Calculated properties

According to r²SCAN, CsK2LiCl4 (Cmmm) has a calculated band gap of 5.4 eV. According to HSE06, BSe (R-3m) has a calculated band gap of 2.7 eV. According to optB88-vdW, Pb3Sn2SeTe4 (R-3m) (+0.8% equibiaxial strain in (11-20)) has a calculated band gap of 0.3 eV. According to GAM, MgCuZnCdSe4 (I-4) (6 GPa) has a calculated band gap of 0.0 eV.